We ran PBE on FeNiP (Pm) and found that its shortest Fe nearest-neighbour distance is 2.154 Å and its distance from iron to the furthest atom in its first coordination sphere is 2.716 Å.